DFT results

rutile titanium dioxide, Ir substituting for Ti, charge +1, spin 1, about D2h symmetry, nucleus: Ti with 6 O at 1.88 to 2.05 Å, 3.61 Å from the atom with the most spin, mean of 4 alike / DD-PBE0 on HSE06 geometries (remark: not checked against measurements) / quadrupole coupling constant eQV_zz/h for titanium-47: -18.3 MHz
wurtzite AlN (P63mc), Ti on Al's site next to interstitial H, charge -1, spin 1/2, about Cs symmetry, nucleus: Ti with 1 H at 1.73 Å and 4 N at 1.99 to 2.13 Å, part of the defect and with the most spin / PBEsol on HSE06 geometries (remark: not checked against measurements) / quadrupole coupling constant eQV_zz/h for titanium-47: -53.7 MHz